First-principles data

According to GGA-PBEsol, ordered ZnS0.5Se0.25Te0.25 (P3m1) (ordering with P3m1 symmetry, 30% of pairs unlike) has a ρ_calc of 5.012 g/cm³, an average distance from each atom to its closest neighbor of 2.378 angstrom, a length of lattice vector a of 3.956 angstrom and a unit-cell parameter c of 26.02 angstrom. At the SevenNet-l3i5 (machine-learned potential) level, L12 PtFe3 (Pm-3m) shows an E_f of -0.2 eV per atom. According to GGA-PBEsol, ZrNiSi4 (R-3m) (constrained to the TiNiSi4 lattice) has a density of states within about 0.2 eV of the Fermi energy of 0.241 states/eV per atom. At the r2SCAN+rVV10 level, Cd2HgTe3 (F222) shows a computed E_gap of 0.4 eV. According to PBE+D3(BJ), WSSe (R3m) has a length of lattice vector a of 3.220 angstrom, a unit-cell parameter c of 18.62 angstrom, a ρ_calc of 8.784 g/cm³ and an average distance from each atom to its closest neighbor of 2.453 angstrom. At the WC level, Co2CuAl2 (I4/mmm) shows a density of states within about 0.2 eV of the Fermi energy of 0.774 states/eV per atom, a spin polarisation of the electronic states near the Fermi level of -53.51 % and a maximum local spin moment of 1.196 μ_B. According to GFN1-xTB (tight binding), Ga4Al2PAs5 (P3m1) has an elastic constant C44 of 23.09 GPa, a Poisson's ratio νH in the Hill approximation of 0.288, a Vickers hardness (empirical model) of 4.533 GPa, a longitudinal wave velocity of the polycrystalline aggregate of 4.760 km s⁻¹, a polycrystalline transverse sound velocity of 2.595 km s⁻¹ and an elastic Debye temperature θD of 303.4 K. At the WC level, Cs2CuScBr6 (P4/mmm) shows an average volume per atom of 30 Å³/atom. At the PET-OMAD-S+D3(BJ) (machine-learned potential) level, ZnGeN2 (R3m) (at 12 GPa) shows a lowest optical phonon frequency at Γ (imaginary shown as negative) of 108.2 cm^-1. At the PBE+D3(BJ) level, ordered GaTe0.5Se0.5 (R3m) ((0001) biaxial strain, ε = -1%) (remark: without LO-TO splitting) shows a highest-frequency Γ mode without LO–TO splitting of 292 cm^-1. According to GGA-PBEsol, Rb6Cl5Br (Cmmm) (remark: doubtful) has a directional harmonic mean hole mass ⟨1/mh*⟩⁻¹ of 1.422 m₀. At the r²SCAN level, ordered Mg0.5Zn0.5O (Pmmn) shows an electron effective mass of 0.30 m₀.